Calculated properties

## trigonal Al$_2$CuPt$_3$Y$_2$ in P3m1
TM results
density of states within about 0.2 eV of the Fermi level: 0.532 states/eV per atom

## cubic CoGeMn$_2$ in F$\bar{4}$3m, -3% biaxial (001) strain at constant perpendicular cell length
HSE06 hybrid DFT results
remark: doubtful: the run may have ended in a false, metastable or unconverged electronic or spin state
density of states within about 0.2 eV of the Fermi level: 0.130 states/eV per atom
spin polarisation near the Fermi level: 99.48 %
largest spin moment on one atom: 3.941 μB
energy relative to the unstrained cell: 24.62 meV/atom
mean in-plane stress, positive in tension: -10.51 GPa

## ZrAuCl6 in P-1, -2% biaxial strain in the (010) plane
HSE06+D3(BJ) results
density of states within about 0.2 eV of the Fermi level: 0.516 states/eV per atom
energy relative to the unstrained cell: 4.890 meV/atom
mean in-plane stress, positive in tension: -1.625 GPa

## rhombohedral Cu$_3$PtSr$_2$ in R$\bar{3}$m
r2SCAN meta-GGA results
density of states within about 0.2 eV of the Fermi level: 0.479 states/eV per atom
Drude plasma energy (mean over directions): 3.141 eV
Drude plasma energy (in the basal plane): 2.763 eV
Drude plasma energy (along c): 3.786 eV
resistivity times mean free path, ρλ (mean over directions): 22.64 10⁻¹⁶ Ω m²
resistivity times mean free path, ρλ (in the basal plane): 27.22 10⁻¹⁶ Ω m²

## cubic AuMgPtSc in F$\bar{4}$3m
DFT-LDA results
density of states within about 0.2 eV of the Fermi level: 0.472 states/eV per atom
mean Fermi velocity: 8.311 10⁵ m/s
shear modulus (Hill average): 40.96 GPa
Young's modulus (Hill average): 111.6 GPa
elastic constant C11: 164.6 GPa
elastic constant C12: 121.0 GPa

## orthorhombic AuCuRhSc in Pmmm, at the lattice parameters of ScRhPtAu
DFT-LDA results
density of states within about 0.2 eV of the Fermi level: 0.198 states/eV per atom
mean Fermi velocity: 5.420 10⁵ m/s

## hexagonal AuZn$_5$ in P$\bar{6}$2m
r2SCAN meta-GGA results
density of states within about 0.2 eV of the Fermi level: 0.160 states/eV per atom

## orthorhombic AlGaHf in Imma
HSE06 hybrid DFT results
density of states within about 0.2 eV of the Fermi level: 0.170 states/eV per atom

## alpha′-Ag$_3$In, shear strain of +3.38% between the [001] and [110] directions
HSE06 hybrid DFT results
density of states within about 0.2 eV of the Fermi level: 0.244 states/eV per atom
mean Fermi velocity: 14.15 10⁵ m/s
shear stress: 1.720 GPa

## L12 Pd$_3$Pt, -3% biaxial (001) strain at constant perpendicular cell length
optB86b-vdW results
density of states within about 0.2 eV of the Fermi level: 1.761 states/eV per atom
energy relative to the unstrained cell: 41.59 meV/atom
mean in-plane stress, positive in tension: -16.11 GPa

## NbMoPd in P4/nmm, +2% biaxial strain in the (001) plane
HSE06 hybrid DFT results
density of states within about 0.2 eV of the Fermi level: 0.520 states/eV per atom
energy relative to the unstrained cell: 14.18 meV/atom
mean in-plane stress, positive in tension: 7.236 GPa

## orthorhombic Al$_2$GaP$_3$ in Immm, at the lattice parameters of GaAl$_2$As$_3$
DFT (PBEsol) results
density of states within about 0.2 eV of the Fermi level: 0.511 states/eV per atom

## L12 CdPt$_3$, -1.6% (001) biaxial strain
HSE06 hybrid DFT results
density of states within about 0.2 eV of the Fermi level: 0.716 states/eV per atom
mean Fermi velocity: 5.397 10⁵ m/s
energy relative to the unstrained cell: 5.231 meV/atom
mean in-plane stress, positive in tension: -3.313 GPa

## rhombohedral AlMo$_3$TaW$_3$ in R3
HSE06 hybrid DFT results
density of states within about 0.2 eV of the Fermi level: 0.645 states/eV per atom

## cubic AuInSn in F$\bar{4}$3m, at the lattice parameters of InNiSn
DFT (PBEsol) results
density of states within about 0.2 eV of the Fermi level: 0.250 states/eV per atom
mean Fermi velocity: 11.41 10⁵ m/s
Drude plasma energy (mean over directions): 6.805 eV
resistivity times mean free path, ρλ (mean over directions): 12.99 10⁻¹⁶ Ω m²

## rhombohedral CoF$_6$Ga in R$\bar{3}$
HLE17 results
density of states within about 0.2 eV of the Fermi level: 0.959 states/eV per atom
spin polarisation near the Fermi level: -100 %
largest spin moment on one atom: 3.097 μB